crystal  symmetry  case  theory  remark  net spin moment of the cell [μB]  largest spin moment on one atom [μB]
TiSi<sub>2</sub>C<sub>3</sub>  P6<sub>3</sub>mc, hexagonal  N-for-C substitution (next to 4 Si), 16.7% N doping  DFT (LDA)  doubtful  0.266  0.158
frankdicksonite (barium difluoride)  -  Cs-for-Ba substitution, 12.5% Cs doping  PBEsol+D3  -  0.999  0.089
HfZrS<sub>4</sub>  C2/m, monoclinic  Bi-for-Zr substitution, 25% Bi doping  DFT (LDA)  doubtful  0.183  0.017
B1 lead(II) selenide  -  Bi-for-Pb substitution, 12.5% Bi doping  DFT (LDA)  doubtful  0.001  0.000
Ba<sub>2</sub>CaOsO<sub>6</sub>  Fm-3m, cubic  Cs-for-Ba substitution, on 1 of 8 sublattice sites  DFT-PBE  not the ground state  5.938  0.862
SnPtS<sub>2</sub>Se<sub>2</sub>  P3m1, trigonal  Nb-for-Sn substitution, on 1 of 4 sublattice sites  r2SCAN0  doubtful  0.000  0.000
graphite (carbon)  P6<sub>3</sub>/mmc, hexagonal  neutral H interstitial, periodic cell with 36 atoms  DFT (LDA)  doubtful: the moment doesn't fit the electron count, so bands are partly filled on this k-mesh  0.691  0.078
LiSr<sub>2</sub>CoN<sub>2</sub>  P4<sub>2</sub>/mnm, tetragonal  neutral N vacancy, periodic cell with 24 atoms  DFT-PBE  -  7  1.544
Ga4Te3S  P3m1  Pb substituting for Ga (site 1 of 4), under -2% of biaxial strain in the (0001) plane, 1 in 16  DFT (LDA)  doubtful  0.000  0.000
rhombohedral perovskite lanthanum chromium oxide  -  Ti-for-Cr substitution, on 1 of 8 sublattice sites  DFT (LDA)  -  2.005  2.750
Sn3SiC4  P-43m  neutral C vacancy, 32-atom cell  DFT-PBE  doubtful: the moment doesn't fit the electron count, so bands are partly filled on this k-mesh  0.640  0.292
CdZn<sub>3</sub>O<sub>4</sub>  P3m1, trigonal  Cu-for-Zn substitution (site 2 of 3), on 1 of 12 sublattice sites  RPBE  -  1  0.544
InAlO<sub>3</sub>  R3c, rhombohedral  neutral Al vacancy, periodic cell with 40 atoms  DFT-PBE  -  3  0.315
TiGeO<sub>4</sub>  Cmmm, orthorhombic  neutral Ge vacancy, periodic cell with 24 atoms  DFT (LDA)  -  3.999  1.033
Ba<sub>2</sub>TiSnO<sub>6</sub>  Pmm2, orthorhombic  F-for-O substitution (site 5 of 5), on 1 of 24 sublattice sites  DFT-PBE  doubtful  0.407  0.105
Zn<sub>2</sub>GaAl<sub>3</sub>O<sub>8</sub>  R-3m, rhombohedral  neutral Zn vacancy, periodic cell with 28 atoms  r2SCAN+D3(BJ)  -  2  0.322
In<sub>3</sub>AlP<sub>3</sub>As  P3m1, trigonal  Si-for-P substitution (next to 1 Al and 3 In), 16.7% Si doping  DFT-r2SCAN  doubtful  0.371  0.098
Mg<sub>2</sub>SnGeO<sub>6</sub>  R3, rhombohedral  Al-for-Ge substitution, on 1 of 4 sublattice sites  DFT-PBE  -  0.999  0.092
zinc-blende aluminium nitride  -  Cd-for-Al substitution, on 1 of 16 sublattice sites  WC  doubtful  0.318  0.056
Ga<sub>5</sub>AlN<sub>6</sub>  Cm, monoclinic  neutral N vacancy (site 2 of 6), periodic cell with 36 atoms  DFT-r2SCAN  doubtful: the moment doesn't fit the electron count, so bands are partly filled on this k-mesh  0.820  0.114
spinel cadmium indium oxide  -  neutral Cd vacancy, periodic cell with 28 atoms  revPBE+D3(BJ)  -  1.995  0.425
scheelite-type silver(I) perrhenate  -  neutral Ag vacancy, periodic cell with 24 atoms  LAK  -  1  0.236
Mg<sub>3</sub>S<sub>2</sub>Se  P3m1, trigonal  Ag-for-Mg substitution (next to 3 S and 1 Se), on 1 of 12 sublattice sites  DFT-PBEsol  doubtful: the moment doesn't fit the electron count, so bands are partly filled on this k-mesh  0.565  0.115
Mg<sub>2</sub>GeSiO<sub>6</sub>  R3, rhombohedral  Al-for-Si substitution, on 1 of 4 sublattice sites  DFT (LDA)  doubtful: the moment doesn't fit the electron count, so bands are partly filled on this k-mesh  0.720  0.045